Computed values

Crystal & Symmetry & Theory & Remark & Result & lab value \\
\hline
Al$_{2}$CoTi$_{2}$ & I4mm, #107 & vdW-DF3-opt2 & - & density of states within about 0.4 eV of the Fermi level 0.815 states/eV per atom & - \\
InScN$_{2}$ & C2/m, #12 & PET-OMat-S (machine-learned potential) & - & energy of formation -0.8 eV/atom & - \\
GaAlN$_{2}$ & Pmn2$_{1}$, #31 & PBEsol on HSE06 bands+SOC & - & electron mobility at 300 K (mean over directions) 915.2 cm²/(V s); hole mobility at 300 K (mean over directions) 61.91 cm²/(V s) & Al0.5Ga0.5N (alloy, P63mc): electron mobility 74 cm²/(V s) (film, 4.4e+18 carriers per cm³, n-type, Si-In co-doped); Al0.5Ga0.5N (alloy, wurtzite, P63mc): hole mobility 2.7 cm²/(V s) (film, 2.2e+17 carriers per cm³, p-type, Mg-doped, on AlN/sapphire template) \\
BiIn$_{4}$Sb$_{3}$ & P$\bar{4}$3m, #215 & MACE-MPA-0 (machine-learned potential) & without LO-TO splitting & top optical phonon 168 cm-1 & - \\
Cd$_{2}$MgCl$_{6}$ & C2/m, #12 & rVV10 & - & energy of formation -1.5 eV/atom & - \\
Al$_{4}$GaN$_{2}$As$_{3}$ & I$\bar{4}$m2, #119 & PBEsol & - & energy of formation -0.5 eV/atom & - \\
Y$_{4}$C$_{2}$SbAs & P$\bar{6}$m2, #187 & HSE06 & - & calculated band gap 0.0 eV & - \\
Zn$_{2}$LaBaSi$_{2}$ & P$\bar{3}$m1, #164 & r2SCAN & - & lowest optical phonon at the zone centre (negative if imaginary) 73.50 cm⁻¹ & - \\